First-principles data

[r2SCAN] MgTiNi2Sb2 [I-42d]: convex hull distance ΔE_hull = 0.0 meV atom⁻¹, cohesive energy (E_coh) = 4.09 eV/atom, density = 6.81 g/cm³, formation energy with SOC = -0.618 eV/atom